DFT results

Within transition-state theory on rev-vdW-DF2//r2SCAN+rVV10, the reaction Mo(NtBu)2(NMe2)2 → Mo(NtBu)(NMe2)2* + NtBu* (Mo(NtBu)2(NMe2)2 = bis(tert-butylimido)bis(dimethylamido)molybdenum) at a full inhibitor layer of trimethoxy(propyl)silane (bound by Si(nPr)(OMe)3 → SiC5H13O2* + CH2O* + ½ H2; 2.0 per nm²) on clean (110) facet of W (cell footprint 1.48 nm², gas pressure set to 10 Pa) (remark: not checked against measurements; from a constrained structure, not a true saddle; its electronic state is in doubt; with estimated vibrations) is found to have a log10 of the surface reaction rate constant relative to the adsorbed state, k in s⁻¹, T = 250 °C of -69.0.
Within transition-state theory on optB88-vdW//r2SCAN+rVV10, the reaction C3H9Si* + H2O → C3H10OSi + H* at a full inhibitor layer of methoxytrimethylsilane (bound by SiMe3(OMe) + H* → SiC3H9* + CH4O; 2.5 per nm²) on amorphous HfO2 with 6.7×10¹⁴ OH/cm² (cell footprint 1.19 nm², gas pressure set to 10 Pa) (remark: r2SCAN+rVV10 missed its lab check on layers' densities and losses; one patch of a glass that a learned potential made; with estimated vibrations) is found to have a log10 of the surface reaction rate constant relative to the adsorbed state, k in s⁻¹, T = 250 °C of -7.5.
Within transition-state theory on rev-vdW-DF2//r2SCAN+rVV10, the reaction O-[C4H12NSi]* + MoCp2H2 → O-MoH(C5H5)2* + [C4H12NSi]H (MoCp2H2 = bis(cyclopentadienyl)dihydridomolybdenum) at a full inhibitor layer of bis(dimethylamino)dimethylsilane (bound by SiMe2(NMe2)2 + H* → SiC4H12N* + C2H7N; 1.8 per nm²) on amorphous Al2O3 with 7.2×10¹⁴ OH/cm² (cell footprint 1.11 nm², gas pressure set to 10 Pa) (remark: not checked against measurements; from a constrained structure, not a true saddle; one patch of a glass that a learned potential made; the slab has a lower form; the true top may be higher; with estimated vibrations) is found to have a log10 of the surface reaction rate constant relative to the adsorbed state, k in s⁻¹, T = 250 °C of -16.7.
The reaction [CH3O3S]* + Mo(CO)6 → [CH3O3S]Mo(CO)5* + CO at a full inhibitor layer of methanesulfonic acid (bound by MeSO3H + OH* → CH3SO3* + H2O; 3.4 per nm²), less one molecule per cell, on amorphous SiO2 with 4.1 OH per nm² (1.45 nm² cell, gas at 10 Pa) was studied in transition-state theory on HSE06-D3(BJ)//r2SCAN+rVV10 (remark: not checked against measurements; one patch of a glass that a learned potential made; the slab has a lower form; with estimated vibrations), where its log10 of the surface reaction rate constant relative to the adsorbed state, k in s⁻¹, T = 250 °C equals -2.5.
Within transition-state theory on ωB97M-V//r2SCAN+rVV10, the reaction Mo(MeCp)(CO)2(NO) → Mo(MeCp)(CO)(NO)* + CO (Mo(MeCp)(CO)2(NO) = dicarbonyl(methylcyclopentadienyl)(nitrosyl)molybdenum) at a full inhibitor layer of acetic acid (bound by AcOH + NH2* → C2H3O2* + NH3; 4.3 per nm²) on amorphous Si3N4 with 4.3 NH2 and 4.3 NH per nm² (1.16 nm² cell, gas at 10 Pa) (remark: not checked against measurements; an unconfirmed saddle; its edge-sharing tetrahedra may be unusually reactive; one patch of a glass that a learned potential made; the slab has a lower form; with estimated vibrations) is found to have a log10 of the surface reaction rate constant relative to the adsorbed state, k in s⁻¹, T = 250 °C of -11.4.
Within transition-state theory on optB88-vdW//r2SCAN+rVV10, the reaction HfCp2Cl2 → Hf(C5H5)2Cl* + Cl* (HfCp2Cl2 = dichlorobis(cyclopentadienyl)hafnium) at a full inhibitor layer of (dimethylamino)trimethylsilane (bound by SiMe3(NMe2) → SiC5H14N* + ½ H2; 1.9 per nm²) on clean (0001) facet of Ru (cell footprint 1.57 nm², gas pressure set to 10 Pa) (remark: not checked against measurements; an unconfirmed saddle; the inhibitors move aside, over an unknown barrier; with estimated vibrations) is found to have a log10 of the surface reaction rate constant relative to the adsorbed state, k in s⁻¹, T = 250 °C of 4.9.
The reaction O-H* + RuCpEt(CO)2 → O-RuEt(CO)2* + CpH (RuCpEt(CO)2 = dicarbonyl(cyclopentadienyl)(ethyl)ruthenium) on amorphous TiO2 with 4.1×10¹⁴ OH/cm² (cell footprint 1.46 nm², gas pressure set to 10 Pa) was studied in transition-state theory on ωB97M-V//r2SCAN+rVV10 (remark: r2SCAN+rVV10 missed its lab check on sticking probabilities; a higher saddle may lie on the way; one patch of a glass that a learned potential made; with estimated vibrations), where its log10 of the surface reaction rate constant relative to the adsorbed state, k in s⁻¹, T = 250 °C equals -3.4.